First-principles data

formula	symmetry	system	method	remark	result
Ga1 S2 Sc1 Se1	P2/m, monoclinic	-	GGA-PBEsol	doubtful	DOS near EF (about ±0.2 eV) 0.104 states/eV per atom
Bi2 Se1 Te2	-	free-standing 2D crystal, +0.75% biaxial strain in its plane	PET-MAD-S 1.6 (machine-learned potential)	-	elastic strain energy 0.728 meV atom⁻¹; average in-plane stress (tensile positive) 0.471 N/m